DFT results

GeTiO4 in P-421m, Sc substituting for Ti, 1 in 4 | DFT (PBE) | ΔE_sub 1.1 eV
BaPtSi3 in #107, Rb_Ba center, 1 in 5 | revPBE (remark: doubtful: it includes the strain energy of another functional's geometry) | ΔE_sub 2.4 eV